Simulation summary

When Hg3Zn3Te5Se (P31m) is calculated with Stillinger-Weber (force field), the shear modulus (Hill average) is 17.35 GPa, the Young's modulus (Hill average) is 46.68 GPa, the highest zone-centre vibration of the computed cell is 291.5 cm⁻¹ and the energy of mixing from HgZnSe2 and HgZnTe2 in the P3m1 structure is 8.272 meV/atom.
We ran MACE-MPA-0 (machine-learned potential) on Al4As3P (P-43m) and found that its shear modulus (Hill average) is 38.31 GPa, its Young's modulus (Hill average) is 100.4 GPa, its highest zone-centre vibration of the computed cell is 368.6 cm⁻¹, its energy of mixing from AlAs and AlP in the F-43m structure is 5.779 meV/atom, its Poisson's ratio (Hill average) is 0.311 and its Vickers hardness (empirical estimate) is 5.785 GPa.